Calculations on NbSe4 [P4/mcc] with r²SCAN yield a shear modulus of 40 GPa and a tensile modulus of 97 GPa.

With r²SCAN, we obtain for Cr2CAs [P6_3/mmc] a shear modulus of 90 GPa and a tensile modulus of 230 GPa.

With r²SCAN, we obtain for Mn2Lu3Si3 [Cmcm] a shear modulus of 73.6 GPa and a tensile modulus of 175 GPa.

With r2SCAN+U+rVV10, we obtain for O1-CoO2 [P-3m1] a shear modulus of 43.7 GPa and a tensile modulus of 110 GPa.

Calculations on P2S7 [P2_1/c] with r2SCAN+rVV10 yield a shear modulus of 7 GPa and a tensile modulus of 17 GPa.

Calculations on BiSe3 [P-31m] with r2SCAN+D4 yield a shear modulus of 9 GPa and a tensile modulus of 23 GPa.

Calculations on full-Heusler BiTlLi2 with r2SCAN+rVV10 yield a shear modulus of 23 GPa and a tensile modulus of 57 GPa.

Calculations on ZnMg3Cu2O6 [C2/m] with r²SCAN yield a shear modulus of 83 GPa and a tensile modulus of 212 GPa.